clean Si(001)-2×1, gain peak (mostly the Si-H stretch of SiH bonded to Ge and two Si) in the infrared difference spectrum (after less before, reacting groups only, field normal to the surface, 20 cm-1 line width) of the step SiH3CH3(g) → SiH2CH3* + H* (at the two atoms of one dimer (bare Si and bare Ge)), 2.4 nm² cell
functional: r²SCAN+rVV10
remark: the product may have lower forms
vibrational frequency in the harmonic approximation: 2159 1/cm

alpha-quartz SiO2, (V_O + F_O) complex, charge 0, C1 symmetry, local vibrational mode: the only one, mainly a stretch of Si-F, in a phonon gap
functional: PBEsol at r²SCAN's lattice
remark: its lab check passed, but had no case like this; may lie within the host's longitudinal optical band
vibrational frequency in the harmonic approximation: 895 1/cm